First-principles data

| Crystal | Symmetry | Method | Imaginary part of the dielectric constant due to interband transitions at 0.5 eV | Imaginary part of the dielectric constant due to interband transitions at 0.75 eV | Imaginary part of the dielectric constant due to interband transitions at 1 eV | Imaginary part of the dielectric constant due to interband transitions at 1.25 eV | Imaginary part of the dielectric constant due to interband transitions at 1.5 eV | Imaginary part of the dielectric constant due to interband transitions at 2 eV |
|---|---|---|---|---|---|---|---|---|
| BaCuF6 | R-3m | r²SCAN | 0.05 | 0.06 | 0.50 | 0.83 | 1.2 | 1.6 |